- orthorhombic InTe3 (space group Cmcm): r2SCAN+rVV10 spin polarisation of the current, negative for the minority spin 0.00 %, root-mean-square Fermi velocity 11.08 10⁵ m/s, lowest plasma frequency of any direction 1.82 eV, resistivity times mean free path 18.6 10⁻¹⁶ Ω m², resistivity times mean free path, along the best axis 13.1 10⁻¹⁶ Ω m², resistivity times mean free path, along the worst axis 85.0 10⁻¹⁶ Ω m²
- HfTi3TaN5 (space group Imm2): r2SCAN meta-GGA shear modulus 179 GPa, Young's modulus 447 GPa